Q: What does DFT (r2SCAN) give for an O atom (bonded to 1 In and 2 Zn; 3.56 Å from the defect) at an O vacancy holding one H (charge +1; as H on metal; the missing O was bonded to 1 In and 3 Zn; nearest metals Zn at 1.7 Å, Zn at 2.0 Å, Zn at 2.3 Å, In at 2.8 Å and In at 3.1 Å) in amorphous In-Zn mixed oxide with a molar In-to-Zn ratio of 1:2 (remark: not checked against measurements; a learned potential made the glass; includes a lasting rearrangement of the glass; without the cell's charged background, about 0.2 eV higher per unit of positive charge; with the core hole its sign may differ)?
A: The initial-state O 1s binding-energy shift (relative to its element's mean in the defect-free film) is -0.34 eV and the initial-state O 1s binding-energy shift (relative to the same atom without the defect) is 0.02 eV.

Q: What does DFT (r2SCAN) give for an O atom (bonded to 3 In; 2.80 Å from the defect) at interstitial H (charge -1; as a hydroxyl; nearest metals Zn at 2.3 Å, Zn at 2.4 Å, In at 2.6 Å, Ga at 2.6 Å and Ga at 2.7 Å) in amorphous 2:3:1 indium-gallium-zinc oxide (remark: not checked against measurements; a learned potential made the glass; metals trap two of the electrons, and in HSE06 such forms are almost never as stable as charge +1; includes a lasting rearrangement of the glass; without the cell's charged background, about 0.2 eV higher per unit of positive charge; with the core hole its sign may differ)?
A: The initial-state O 1s binding-energy shift (relative to its element's mean in the defect-free film) is -0.52 eV and the initial-state O 1s binding-energy shift (relative to the same atom without the defect) is -0.11 eV.

Task: estimate the DFT (r2SCAN) result for an O atom (bonded to 4 Zn; 3.30 Å from the defect) at an O vacancy (charge 0; the missing O was bonded to 1 Ga and 3 Zn; nearest metals Zn at 1.7 Å, Zn at 1.7 Å, Zn at 1.9 Å, Ga at 2.1 Å and Ga at 3.3 Å) in amorphous In-Ga-Zn oxide (In:Ga:Zn = 1:3:6) (remark: not checked against measurements; a learned potential made the glass; with the core hole its sign may differ).
Answer: initial-state O 1s binding-energy shift (relative to its element's mean in the defect-free film) 0.03 eV and initial-state O 1s binding-energy shift (relative to the same atom without the defect) 0.05 eV

Task: estimate the DFT (r2SCAN) result for an O atom (bonded to 1 In, 1 Ga and 2 Zn; 3.06 Å from the defect) at an O vacancy holding one H (charge -1; as H on metal; the missing O was bonded to 2 In and 2 Zn; nearest metals In at 1.6 Å, In at 2.0 Å, Zn at 2.1 Å, Zn at 3.2 Å and Zn at 3.5 Å) in amorphous 5:1:3 indium-gallium-zinc oxide (remark: not checked against measurements; a learned potential made the glass; metals trap two of the electrons, and in HSE06 such forms are almost never as stable as charge +1; without the cell's charged background, about 0.2 eV higher per unit of positive charge; with the core hole its sign may differ).
Answer: initial-state O 1s binding-energy shift (relative to its element's mean in the defect-free film) 0.16 eV and initial-state O 1s binding-energy shift (relative to the same atom without the defect) 0.37 eV

Task: estimate the DFT (r2SCAN) result for an O atom (bonded to 1 In and 3 Zn; 3.39 Å from the defect) at an O vacancy (charge 0; the missing O was bonded to 1 In and 3 Zn; nearest metals Zn at 1.6 Å, Zn at 1.8 Å, Zn at 1.8 Å, In at 2.6 Å and Zn at 3.1 Å) in amorphous In-Zn oxide (In:Zn = 1:3) (remark: not checked against measurements; a learned potential made the glass; with the core hole its sign may differ).
Answer: initial-state O 1s binding-energy shift (relative to its element's mean in the defect-free film) -0.13 eV and initial-state O 1s binding-energy shift (relative to the same atom without the defect) -0.10 eV

Task: estimate the DFT (r2SCAN) result for an O atom (bonded to 1 Ga and 2 Zn; 3.11 Å from the defect) at an O vacancy (charge 0; the missing O was bonded to 1 Ga and 2 Zn; nearest metals Ga at 1.5 Å, Zn at 1.6 Å, Zn at 1.7 Å, Zn at 3.5 Å and Zn at 3.6 Å) in amorphous Ga-Zn mixed oxide with a molar Ga-to-Zn ratio of 1:1 (remark: not checked against measurements; a learned potential made the glass; with the core hole its sign may differ).
Answer: initial-state O 1s binding-energy shift (relative to its element's mean in the defect-free film) -0.10 eV and initial-state O 1s binding-energy shift (relative to the same atom without the defect) -0.01 eV

Q: What does DFT (r2SCAN) give for an O atom (neighbours Zn at 1.99 Å (which has 4 O), In at 2.14 Å (6 O), In at 2.21 Å (5 O), In at 2.44 Å (6 O); 2.55 Å from the defect) at an O vacancy holding one H (charge -1; as H on metal; the missing O was bonded to 1 In and 2 Zn; nearest metals Zn at 1.6 Å, Zn at 1.8 Å, In at 1.8 Å, In at 2.8 Å and Zn at 2.8 Å) in amorphous 1:1:4 indium-gallium-zinc oxide (remark: not checked against measurements; a learned potential made the glass; metals trap two of the electrons, and in HSE06 such forms are almost never as stable as charge +1; without the cell's charged background, about 0.2 eV higher per unit of positive charge; with the core hole its sign may differ)?
A: The initial-state O 1s binding-energy shift (relative to its element's mean in the defect-free film) is -0.38 eV and the initial-state O 1s binding-energy shift (relative to the same atom without the defect) is -0.47 eV.

Q: What does DFT (r2SCAN) give for an O atom (of a hydroxyl; neighbours Ga at 1.89 Å (which has 4 O), In at 2.35 Å (6 O), Zn at 2.38 Å (5 O); H at 0.970 Å; 0.97 Å from the defect) at interstitial H (charge +1; as a hydroxyl; nearest metals Ga at 2.4 Å, In at 2.7 Å, Ga at 3.0 Å, Zn at 3.1 Å and Ga at 3.4 Å) in amorphous 1:4:1 indium-gallium-zinc oxide (remark: not checked against measurements; a learned potential made the glass; without the cell's charged background, about 0.2 eV higher per unit of positive charge; with the core hole its sign may differ)?
A: The initial-state O 1s binding-energy shift (relative to its element's mean in the defect-free film) is 0.76 eV and the initial-state O 1s binding-energy shift (relative to the same atom without the defect) is 1.86 eV.

Q: What does DFT (r2SCAN) give for an O atom (bonded to 1 Ga and 2 Zn; 3.08 Å from the defect) at interstitial H (charge -1; as H on metal; nearest metals Zn at 1.6 Å, Zn at 1.6 Å, Ga at 3.0 Å, Zn at 3.5 Å and Zn at 3.6 Å) in amorphous Ga-Zn mixed oxide with a molar Ga-to-Zn ratio of 1:2 (remark: not checked against measurements; a learned potential made the glass; usually not the lowest form at this charge; includes a lasting rearrangement of the glass; without the cell's charged background, about 0.2 eV higher per unit of positive charge; with the core hole its sign may differ)?
A: The initial-state O 1s binding-energy shift (relative to its element's mean in the defect-free film) is -0.49 eV and the initial-state O 1s binding-energy shift (relative to the same atom without the defect) is 0.13 eV.

Task: estimate the DFT (r2SCAN) result for an O atom (bonded to 1 In and 3 Zn; 2.86 Å from the defect) at an O vacancy holding one H (charge +1; as H on metal; the missing O was bonded to 1 Ga and 3 Zn; nearest metals Zn at 1.9 Å, Zn at 1.9 Å, Ga at 2.4 Å, Zn at 3.0 Å and Ga at 3.4 Å) in amorphous 1:3:2 indium-gallium-zinc oxide (remark: not checked against measurements; a learned potential made the glass; without the cell's charged background, about 0.2 eV higher per unit of positive charge; with the core hole its sign may differ).
Answer: initial-state O 1s binding-energy shift (relative to its element's mean in the defect-free film) -0.16 eV and initial-state O 1s binding-energy shift (relative to the same atom without the defect) -0.04 eV

Q: What does DFT (r2SCAN) give for an O atom (bonded to 1 In and 2 Ga; 3.41 Å from the defect) at interstitial H (charge -1; as a hydroxyl; nearest metals Ga at 2.3 Å, Ga at 2.6 Å, In at 2.6 Å, Ga at 2.7 Å and In at 2.7 Å) in amorphous In-Ga oxide (In:Ga = 1:1) (remark: not checked against measurements; a learned potential made the glass; metals trap two of the electrons, and in HSE06 such forms are almost never as stable as charge +1; includes a lasting rearrangement of the glass; without the cell's charged background, about 0.2 eV higher per unit of positive charge; with the core hole its sign may differ)?
A: The initial-state O 1s binding-energy shift (relative to its element's mean in the defect-free film) is 0.39 eV and the initial-state O 1s binding-energy shift (relative to the same atom without the defect) is -0.11 eV.

Task: estimate the DFT (r2SCAN) result for an O atom (bonded to 4 In; 3.26 Å from the defect) at an O vacancy (charge 0; the missing O was bonded to 3 In; nearest metals In at 2.3 Å, In at 2.3 Å, In at 2.4 Å, In at 2.8 Å and In at 3.2 Å) in amorphous In-Zn oxide (In:Zn = 5:1) (remark: not checked against measurements; a learned potential made the glass; with the core hole its sign may differ).
Answer: initial-state O 1s binding-energy shift (relative to its element's mean in the defect-free film) 0.51 eV and initial-state O 1s binding-energy shift (relative to the same atom without the defect) 0.05 eV

Task: estimate the DFT (r2SCAN) result for an O atom (bonded to 1 In and 2 Ga; 2.67 Å from the defect) at an O vacancy holding two H (charge +2; as one H on metal and a hydroxyl; the missing O was bonded to 3 Ga; nearest metals Ga at 1.8 Å, Ga at 2.3 Å, Ga at 2.7 Å, Ga at 3.0 Å and Ga at 3.0 Å) in amorphous In-Ga mixed oxide with a molar In-to-Ga ratio of 1:2 (remark: not checked against measurements; a learned potential made the glass; without the cell's charged background, about 0.2 eV higher per unit of positive charge; with the core hole its sign may differ).
Answer: initial-state O 1s binding-energy shift (relative to its element's mean in the defect-free film) -0.12 eV and initial-state O 1s binding-energy shift (relative to the same atom without the defect) 0.28 eV

Q: What does DFT (r2SCAN) give for an O atom (bonded to 3 In; 3.25 Å from the defect) at interstitial H (charge -1; as a hydroxyl; nearest metals Ga at 2.5 Å, In at 2.7 Å, Ga at 2.7 Å, In at 2.9 Å and Ga at 3.1 Å) in amorphous In-Ga-Zn oxide (In:Ga:Zn = 3:1:1) (remark: not checked against measurements; a learned potential made the glass; it may ionize in a larger cell; metals trap two of the electrons, and in HSE06 such forms are almost never as stable as charge +1; includes a lasting rearrangement of the glass; without the cell's charged background, about 0.2 eV higher per unit of positive charge; with the core hole its sign may differ)?
A: The initial-state O 1s binding-energy shift (relative to its element's mean in the defect-free film) is -0.01 eV and the initial-state O 1s binding-energy shift (relative to the same atom without the defect) is -0.06 eV.

Q: What does DFT (r2SCAN) give for an O atom (neighbours Zn at 1.90 Å (which has 2 O), Zn at 1.96 Å (4 O), Zn at 2.03 Å (5 O), Zn at 2.08 Å (4 O); 2.83 Å from the defect) at an O vacancy (charge 0; the missing O was bonded to 1 In and 2 Zn; nearest metals Zn at 1.2 Å, In at 1.8 Å, Zn at 2.5 Å, Zn at 3.3 Å and Zn at 3.3 Å) in amorphous 2:1:3 indium-gallium-zinc oxide (remark: not checked against measurements; a learned potential made the glass; with the core hole its sign may differ)?
A: The initial-state O 1s binding-energy shift (relative to its element's mean in the defect-free film) is 0.38 eV and the initial-state O 1s binding-energy shift (relative to the same atom without the defect) is 0.51 eV.

Q: What does DFT (r2SCAN) give for an O atom (bonded to 2 In and 1 Ga; 3.63 Å from the defect) at an O vacancy holding two H (charge +2; as one H on metal and a hydroxyl; the missing O was bonded to 3 In and 1 Ga; nearest metals Ga at 2.0 Å, In at 2.1 Å, In at 2.2 Å, In at 2.4 Å and In at 3.6 Å) in amorphous In-Ga mixed oxide with a molar In-to-Ga ratio of 3:1 (remark: not checked against measurements; a learned potential made the glass; without the cell's charged background, about 0.2 eV higher per unit of positive charge; with the core hole its sign may differ)?
A: The initial-state O 1s binding-energy shift (relative to its element's mean in the defect-free film) is 0.52 eV and the initial-state O 1s binding-energy shift (relative to the same atom without the defect) is 0.10 eV.

Q: What does DFT (r2SCAN) give for an O atom (bonded to 3 In; 3.64 Å from the defect) at an O vacancy with one H 2.5 Å away (charge -1; as H on metal; the missing O was bonded to 4 In; the metals nearest to the vacant site are In at 1.6 Å, In at 1.9 Å, In at 2.4 Å, In at 2.6 Å and Zn at 3.6 Å) in amorphous In-Zn oxide (In:Zn = 2:1) (remark: not checked against measurements; a learned potential made the glass; it may ionize in a larger cell; metals trap two of the electrons, and in HSE06 such forms are almost never as stable as charge +1; without the cell's charged background, about 0.2 eV higher per unit of positive charge; with the core hole its sign may differ)?
A: The initial-state O 1s binding-energy shift (relative to its element's mean in the defect-free film) is -0.06 eV and the initial-state O 1s binding-energy shift (relative to the same atom without the defect) is 0.20 eV.

Q: What does DFT (r2SCAN) give for an O atom (bonded to 1 In, 1 Ga and 1 Zn; 2.15 Å from the defect) at interstitial H (charge +1; as a hydroxyl; nearest metals Zn at 2.4 Å, In at 2.5 Å, Zn at 2.7 Å, In at 2.8 Å and Ga at 2.8 Å) in amorphous 3:1:2 indium-gallium-zinc oxide (remark: not checked against measurements; a learned potential made the glass; without the cell's charged background, about 0.2 eV higher per unit of positive charge; with the core hole its sign may differ)?
A: The initial-state O 1s binding-energy shift (relative to its element's mean in the defect-free film) is 0.40 eV and the initial-state O 1s binding-energy shift (relative to the same atom without the defect) is 0.25 eV.

Q: What does DFT (r2SCAN) give for an O atom (bonded to 3 Ga; 2.51 Å from the defect) at interstitial H (charge -1; as H on metal; nearest metals Ga at 1.6 Å, Ga at 1.7 Å, Ga at 2.7 Å, Ga at 3.1 Å and Ga at 3.1 Å) in amorphous In-Ga mixed oxide with a molar In-to-Ga ratio of 1:5 (remark: not checked against measurements; a learned potential made the glass; usually not the lowest form at this charge; without the cell's charged background, about 0.2 eV higher per unit of positive charge; with the core hole its sign may differ)?
A: The initial-state O 1s binding-energy shift (relative to its element's mean in the defect-free film) is -0.55 eV and the initial-state O 1s binding-energy shift (relative to the same atom without the defect) is -0.07 eV.

Q: What does DFT (r2SCAN) give for an O atom (bonded to 2 Ga and 1 Zn; 2.79 Å from the defect) at an O vacancy holding one H (charge +1; as H on metal; the missing O was bonded to 2 Ga and 1 Zn; nearest metals Ga at 1.9 Å, Zn at 2.0 Å, Ga at 2.5 Å, Ga at 2.5 Å and Zn at 3.5 Å) in amorphous Ga-Zn oxide (Ga:Zn = 2:1) (remark: not checked against measurements; a learned potential made the glass; includes a lasting rearrangement of the glass; without the cell's charged background, about 0.2 eV higher per unit of positive charge; with the core hole its sign may differ)?
A: The initial-state O 1s binding-energy shift (relative to its element's mean in the defect-free film) is 0.08 eV and the initial-state O 1s binding-energy shift (relative to the same atom without the defect) is 0.01 eV.

Task: estimate the DFT (r2SCAN) result for an O atom (bonded to 4 In; to 3 In without the defect; 3.82 Å from the defect) at interstitial H (charge +1; as a hydroxyl; nearest metals Ga at 2.3 Å, Ga at 2.6 Å, In at 2.7 Å, Zn at 3.2 Å and In at 3.2 Å) in amorphous 4:1:1 indium-gallium-zinc oxide (remark: not checked against measurements; a learned potential made the glass; without the cell's charged background, about 0.2 eV higher per unit of positive charge; with the core hole its sign may differ).
Answer: initial-state O 1s binding-energy shift (relative to its element's mean in the defect-free film) -0.18 eV and initial-state O 1s binding-energy shift (relative to the same atom without the defect) 0.49 eV

Task: estimate the DFT (r2SCAN) result for an O atom (bonded to 4 In; 2.58 Å from the defect) at interstitial H (charge +1; as a hydroxyl; nearest metals In at 2.7 Å, In at 2.7 Å, In at 2.7 Å, In at 3.2 Å and In at 3.2 Å) in amorphous In-Ga-Zn oxide (In:Ga:Zn = 10:1:1) (remark: not checked against measurements; a learned potential made the glass; the structure isn't a minimum in HSE06; without the cell's charged background, about 0.2 eV higher per unit of positive charge; with the core hole its sign may differ).
Answer: initial-state O 1s binding-energy shift (relative to its element's mean in the defect-free film) -0.09 eV and initial-state O 1s binding-energy shift (relative to the same atom without the defect) 0.12 eV

Q: What does DFT (r2SCAN) give for an O vacancy holding one H (charge -1; with two electrons trapped on metals) in InGaZnO₄ in a low-density amorphous state at 5.53 g/cm³ (remark: not checked against measurements; a learned potential made the glass; without the cell's charged background, about 0.2 eV higher per unit of positive charge; with the core hole its sign may differ; some sites may ionize in a larger cell; some sites aren't minima in HSE06; some sites include a lasting rearrangement of the glass; most sites are probably less stable than at charge +1)?
A: The initial-state O 1s binding-energy shift (averaged over the O within 4 Å of the defect, relative to the same atoms without it, mean over 29 sites) is -0.07 eV, the initial-state O 1s binding-energy shift (averaged over the O within 4 Å of the defect, relative to the same atoms without it, lowest of 29 sites) is -0.29 eV and the initial-state O 1s binding-energy shift (averaged over the O within 4 Å of the defect, relative to the same atoms without it, highest of 29 sites) is 0.20 eV.

Q: What does DFT (r2SCAN) give for an O atom (bonded to 3 In and 1 Ga; 3.25 Å from the defect) at an O vacancy (charge 0; the missing O was bonded to 2 In and 1 Ga; nearest metals Ga at 1.5 Å, In at 1.9 Å, In at 2.4 Å, In at 3.2 Å and Ga at 3.3 Å) in amorphous In-Ga mixed oxide with a molar In-to-Ga ratio of 2:1 (remark: not checked against measurements; a learned potential made the glass; with the core hole its sign may differ)?
A: The initial-state O 1s binding-energy shift (relative to its element's mean in the defect-free film) is 0.20 eV and the initial-state O 1s binding-energy shift (relative to the same atom without the defect) is -0.14 eV.

Q: What does DFT (r2SCAN) give for an O atom (bonded to 3 Ga; 3.33 Å from the defect) (the higher in shift of 2 such) at an O vacancy holding one H (charge +1; as H on metal; the missing O was bonded to 3 Ga; nearest metals Ga at 1.8 Å, Ga at 2.1 Å, Ga at 2.4 Å, Ga at 3.2 Å and Ga at 3.5 Å) in amorphous Ga₂O₃ (remark: not checked against measurements; a learned potential made the glass; without the cell's charged background, about 0.2 eV higher per unit of positive charge; with the core hole its sign may differ)?
A: The initial-state O 1s binding-energy shift (relative to its element's mean in the defect-free film) is 0.28 eV and the initial-state O 1s binding-energy shift (relative to the same atom without the defect) is -0.02 eV.

Task: estimate the DFT (r2SCAN) result for an O atom (bonded to 2 Ga; 3.73 Å from the defect) at interstitial H (charge +1; as a hydroxyl; nearest metals Ga at 2.3 Å, Zn at 2.4 Å, Zn at 2.8 Å, Ga at 3.0 Å and Ga at 3.3 Å) in amorphous Ga-Zn oxide (Ga:Zn = 5:1) (remark: not checked against measurements; a learned potential made the glass; without the cell's charged background, about 0.2 eV higher per unit of positive charge; with the core hole its sign may differ).
Answer: initial-state O 1s binding-energy shift (relative to its element's mean in the defect-free film) 0.01 eV and initial-state O 1s binding-energy shift (relative to the same atom without the defect) 0.01 eV

Q: What does DFT (r2SCAN) give for an O atom (bonded to 1 In and 2 Ga; to 2 In and 2 Ga without the defect; 1.96 Å from the defect) at an O vacancy (charge +2; the missing O was bonded to 1 In, 2 Ga and 1 Zn; nearest metals Zn at 2.4 Å, Ga at 2.5 Å, In at 2.8 Å, Ga at 2.9 Å and Ga at 3.5 Å) in amorphous 3:2:1 indium-gallium-zinc oxide (remark: not checked against measurements; a learned potential made the glass; without the cell's charged background, about 0.2 eV higher per unit of positive charge; with the core hole its sign may differ)?
A: The initial-state O 1s binding-energy shift (relative to its element's mean in the defect-free film) is 0.88 eV and the initial-state O 1s binding-energy shift (relative to the same atom without the defect) is 0.26 eV.

Q: What does DFT (r2SCAN) give for an O atom (bonded to 1 In, 1 Ga and 2 Zn; 3.74 Å from the defect) at an O vacancy (charge +2; the missing O was bonded to 1 Ga and 3 Zn; nearest metals Zn at 1.7 Å, Zn at 2.4 Å, Ga at 2.4 Å, Zn at 3.0 Å and Ga at 3.3 Å) in amorphous In-Ga-Zn oxide (In:Ga:Zn = 1:1:2) (remark: not checked against measurements; a learned potential made the glass; includes a lasting rearrangement of the glass; without the cell's charged background, about 0.2 eV higher per unit of positive charge; with the core hole its sign may differ)?
A: The initial-state O 1s binding-energy shift (relative to its element's mean in the defect-free film) is 0.29 eV and the initial-state O 1s binding-energy shift (relative to the same atom without the defect) is 0.21 eV.

Task: estimate the DFT (r2SCAN) result for an O atom (bonded to 1 Ga and 2 Zn; 3.59 Å from the defect) at an O vacancy holding one H (charge -1; as H on metal; the missing O was bonded to 4 Zn; nearest metals Zn at 1.6 Å, Zn at 1.8 Å, Zn at 2.1 Å, Zn at 2.3 Å and Zn at 3.1 Å) in amorphous Ga-Zn mixed oxide with a molar Ga-to-Zn ratio of 1:5 (remark: not checked against measurements; a learned potential made the glass; it may ionize in a larger cell; metals trap two of the electrons, and in HSE06 such forms are almost never as stable as charge +1; without the cell's charged background, about 0.2 eV higher per unit of positive charge; with the core hole its sign may differ).
Answer: initial-state O 1s binding-energy shift (relative to its element's mean in the defect-free film) -0.11 eV and initial-state O 1s binding-energy shift (relative to the same atom without the defect) 0.13 eV